Simulation summary

180-degree domain wall lying in (010) in ferroelectric Pca21 HfO2, with the tetragonal pattern reversed and the polar layers in register, which is locally Pbca, strained across the polar axis by -1.5% along a and 0% along b / r2SCAN+rVV10 (remark: not checked against measurements) / domain wall energy per unit area: -50.6 mJ/m² / activation energy for concerted one-step motion of the full wall with oxygen crossing the cation plane: 242.2 mJ/m² / polarization change across the domain wall, with oxygen crossing the cation plane: 135.3 μC/cm2 / wall-normal expansion: -3 pm